1. Ta2Co7 [C2/m]: MACE-MPA-0 (machine-learned potential) isotropic shear modulus μ (Hill approximation) 59.46 GPa, isotropic Young's modulus in the Voigt–Reuss–Hill (VRH) scheme 164.8 GPa, VRH Poisson's ratio 0.386, longitudinal wave velocity of the polycrystalline aggregate 5.226 km/s, transverse sound velocity vt of the polycrystalline aggregate 2.253 km/s, elastic Debye temperature θD 329.2 K
2. Pd2GeSe6 [C2/m]: HSE06+D3(BJ) calculated Eg 0.00 eV
3. MnFe2Pt2Ni5 [P4/mmm], under uniaxial strain of +1% in the [100] direction: BEEF-vdW calculated Eg 0.00 eV
4. nickel monosilicide [Pmmn], sheared by +1.12% between the [001] and [010] axes: GGA-PBEsol reflectance at 589 nm 53.19 %, optical constant n at 589 nm 3.440, k at 589 nm 3.111, optical constant n at 193 nm 1.759, k at 193 nm 2.743; vs expt.: NiSi (Pnma): refractive index = 2.431 (at 590.4 nm, polycrystalline film)
5. CuLuTe2 [R-3m]: r²SCAN formation energy per atom -0.80 eV atom⁻¹
6. TaTiVMo5 [I4mm]: GGA-PBEsol V/N 15.2 Å3/atom
7. Hf4FeZn [P4/mmm]: GGA-PBEsol crystallographic density Dx 12.88 g/cm^3, mean distance to the closest neighbouring atom 2.792 angstrom, lattice parameter a 3.142 angstrom, c-axis length 10.91 angstrom, Hf-site bond distance averaged over the first neighbor shell 2.997 angstrom
8. MgAl2SiO6 [P-3m1]: r2SCAN+D3(BJ) crystallographic density Dx 3.383 g/cm^3, mean distance to the closest neighbouring atom 1.791 angstrom, lattice parameter a 2.886 angstrom, c-axis length 13.77 angstrom, mean distance d_avg of the 6 nearest atoms from the Si site 1.866 angstrom